Simulation summary

With r2SCAN, we obtain for tetragonal Mn$_{5}$Si$_{2}$ (P4$_{1}$2$_{1}$2, No. 92) a formation energy of -0.24 eV/atom.
Calculations on orthorhombic La$_{3}$YS$_{4}$ (Cmmm, No. 65) with r2SCAN yield a formation energy of -2.38 eV/atom.